The point defect V(Mo)× (site 1 of 3) in Mo₃Se₄TaTe₄ in Cm, no. 8 (24-atom supercell) was studied in HISS, where its electronic density of states near the Fermi level (within about 0.4 eV) equals 0.223 states/eV per atom.